First-principles data

formula, symmetry, functional, nearest-neighbour bond length d(Cd–O) [Å], nearest-neighbour bond length d(Sr–O) [Å]
CdSr3O4, Cmmm, r2SCAN, 2.48, 2.52